Simulation summary

Nb₃Si₂ (No. 127), Au-on-Si substitution, 1-in-12 replacement
functional: r²SCAN+rVV10
N(E) within ~0.4 eV of EF: 0.475 states/eV per atom

Mg2Y (I41/amd)
functional: SevenNet-0 (machine-learned potential)
Voigt–Reuss–Hill shear modulus: 9.28 GPa
polycrystalline Young's modulus (Hill): 25.73 GPa
single-crystal elastic constant C11: 41.78 GPa
single-crystal elastic constant C12: 37.97 GPa
single-crystal elastic constant C13: 34.19 GPa
single-crystal elastic constant C33: 44.13 GPa

Y₂HfGa₂ (No. 127)
functional: r2SCAN meta-GGA
remark: doubtful
N(E) within ~0.2 eV of EF: 0.619 states/eV per atom

HfNb₂CN₂(110) (No. 107), 8.9 Å thick
functional: r²SCAN+SOC
N(E) within ~0.2 eV of EF: 0.321 states/eV per atom

GdCo₃Ga₂ (No. 191), neutral Gd vacancy (6-fold site), 36-atom simulation cell
functional: DFT (PBEsol)
remark: doubtful
total spin moment per cell: 43.36 μB

orthorhombic LaInO₃ (No. 62), P-on-O substitution (4-fold site), 1-in-24 replacement
functional: DFT (PBEsol)
total spin moment per cell: 1 μB
highest spin moment of any atom: 0.420 μB

Mg₃Pr(110) (No. 225), 5.2 Å thick
functional: DFT (PBEsol)
remark: doubtful: the run may have ended in a false, metastable or unconverged electronic or spin state
surface energy per unit area: 0.92 J/m^2

Sn₆SSe₅(010) (No. 12), 12.6 Å thick
functional: DFT (PBEsol)
EA: 4.09 eV

CaAg₂ZnF₈(010) (No. 12), 6.9 Å thick
functional: r2SCAN meta-GGA
EA: 7.87 eV

RhPt2Al4 (R-3m)
functional: DFT (PBEsol)
softest optical mode frequency at q = 0 (negative if unstable): 88.80 cm^-1

LaAgZn₂ (No. 225), Sn-on-Zn substitution, 1-in-16 replacement
functional: r2SCAN meta-GGA
unit-cell edge length a: 6.953 angstrom
average distance from the impurity site to the 8 nearest atoms: 3.079 angstrom
relative change in volume per atom: 1.619 %

LaTaO₄(101) (No. 88), 9.7 Å thick
functional: HSE06 hybrid DFT
ionization energy: 6.18 eV

KAgF₆ (No. 166)
functional: HSE06 hybrid DFT
calculated max. energy gap near EF: 3.324 eV
calculated E_gap (HOMO-LUMO): 3.324 eV

Sc₄RhCu₂Ga(101̄0) (No. 166), 6.6 Å thick
functional: SG4
remark: doubtful: it includes the strain energy of another functional's geometry
surface energy per unit area: 1.70 J/m^2

Zr₆Ni₂LiCu₃Al₆ (No. 174)
functional: MACE-MPA-0 (machine-learned potential)
aggregate shear-wave velocity VS: 3.037 km/s
elastic-constant Debye temperature TD: 396.6 K

RuCd₂C₆N₆ (No. 162), Ga-on-Cd substitution, 1-in-6 replacement
functional: r2SCAN meta-GGA
total spin moment per cell: 1 μB
highest spin moment of any atom: 0.215 μB

Ni₅Au (No. 65)
functional: SevenNet-0 (machine-learned potential)
Voigt–Reuss–Hill shear modulus: 52.44 GPa
polycrystalline Young's modulus (Hill): 144.9 GPa
Poisson's ratio from the Hill-averaged bulk and shear moduli: 0.381
longitudinal wave speed cL in a polycrystal: 4.919 km/s
aggregate shear-wave velocity VS: 2.154 km/s
elastic-constant Debye temperature TD: 316.2 K

Ta₆Nb(100) (No. 12), 5.1 Å thick
functional: PBEsol+DMFT
max. long-lived d moment (PM state): 0.064 μB
maximum instantaneous local moment of a d shell: 1.704 μB
quasiparticle mass enhancement: 1.005

LaPdAs (P63/mmc), (11-20) surface, 6.5 Å film
functional: PET-OMAD-S (machine-learned potential)
surface energy per unit area: 1.16 J/m^2

Nb₃TeCl₇ (No. 164), nanosheet, 2-layer slab
functional: r²SCAN+rVV10
remark: doubtful: the result may have an error that comes from the set-up or the analysis
effective mass of electrons: 2.19 mₑ

InAl₂PSb₂(112̄0) (No. 156), 8.5 Å thick
functional: r²SCAN+SOC
remark: doubtful: it includes the strain energy of another functional's geometry
surface energy per unit area: 0.46 J/m^2

Ca₂AgN(001) (No. 63), 14.6 Å thick
functional: HISS
calculated energy band gap: 0.00 eV

Sn₃Si₅C₃Ge₅ (No. 6), Sb-on-Ge substitution (site 1 of 5), 1-in-10 replacement
functional: PBEsol+D3
N(E) within ~0.4 eV of EF: 0.146 states/eV per atom

LiLuPdGe (No. 216)
functional: r2SCAN meta-GGA
unit-cell edge length a: 6.399 angstrom